First-principles data

When Cu3V (Pm-3m, no. 221) is calculated with PBEsol (remark: doubtful), the G_VRH is 51.32 GPa, the Young's modulus (Voigt–Reuss–Hill average) is 138.6 GPa, the Poisson's ratio (Voigt–Reuss–Hill average) is 0.350, the speed of sound (longitudinal, polycrystalline) is 5.229 km s⁻¹, the transverse acoustic velocity vT in polycrystalline form is 2.509 km s⁻¹ and the Debye temperature from elastic constants is 363.8 K.
We ran r²SCAN+rVV10 on cubic germanium selenide (at 2 gigapascals) and found that its G_VRH is 53.73 GPa, its Young's modulus (Voigt–Reuss–Hill average) is 129.5 GPa, its C11 is 205.8 GPa, its C12 is 7.05 GPa, its C44 is 34.68 GPa and its Poisson's ratio (Voigt–Reuss–Hill average) is 0.205.